First-principles data

[r2SCAN meta-GGA] orthorhombic IrMgO4 (Pnc2): density = 7.28 g/cm³, energy above competing phases = 53 meV/atom, cohesive energy = 4.82 eV/atom
[r2SCAN+U] monoclinic Cu2B2O5 (C2/m): volume = 11.6 Å³/atom
[r2SCAN meta-GGA] (11-22) hexagonal AlFe3Ti2 surface (P63/mmc): surface energy = 2.40 J/m2
[r2SCAN+DMFT at 600 K with a fixed double counting] ScZr3Fe3RuSn4 (Pm), double counting: fixed, bands: r2scan, kelvin: 600: magnetic ions' share of the states at the poorer edge of the gap by DMFT, taken as 0 if there is no gap or a wide band sets it = 0.00 %
[r2SCAN meta-GGA] cubic TiMn2Ge (Fm-3m): volume = 14.0 Å³/atom
[r2SCAN meta-GGA] orthorhombic ZrAu4O4 (Immm): net moment = 0.00 μB/atom
[DFT (PBEsol)] (1 0 2) orthorhombic NbTiAsSe surface (Pmc21): surface energy = 1.41 J/m2
[r2SCAN meta-GGA] W3Ni (Cmmm): density = 17.36 g/cm³, energy above competing phases = 127 meV/atom, cohesive energy = 7.03 eV/atom, states at Fermi level = 0.66 per eV per atom
[r2SCAN meta-GGA] ScSi3N5 (P21/m): energy of formation = -1.41 eV/atom
[r2SCAN meta-GGA] hexagonal barium carbonate (BaCO3) (P-62m), (21-31) face (remark: perhaps lowered by a distortion): surface energy = 0.03 J/m2
[r2SCAN meta-GGA] orthorhombic Zn3Pt3Rh2 (Pmmm): largest atomic moment = 0.65 μB, magnetisation = 0.00 T, size of the spin polarisation at Fermi level = 0.00 %, lead of parallel spins over the best other order = -8 meV per magnetic atom
[r2SCAN meta-GGA] tetragonal Ga8RhCo4 (P4/mmm): spin polarisation of a current along its best direction = 19 %, largest altermagnetic splitting = 1.06 eV, mean altermagnetic splitting = 0.076 eV, lead of the best altermagnetic order over the best other = 13.9 meV per magnetic atom